1. Ta8NiB6 (Amm2), close pair: HSE06 hybrid DFT average DOS within approximately ±0.4 eV of the Fermi level 0.264 states/eV per atom